Computed values

Crystal, Space group, Functional, Remark, Result
Na2Li2HfO4, C2/m, r2SCAN+D3(BJ)-ATM, doubtful, hole mass (harmonic mean over directions) 1.412 m_e
TiNb4CN4, No. 156, DFT-r2SCAN, -, density 7.519 g/cm³; mean distance to the nearest neighbour 2.204 Å; lattice constant a 2.964 Å; lattice constant c 14.15 Å; mean distance from the Ti site to its 6 nearest neighbours 2.176 Å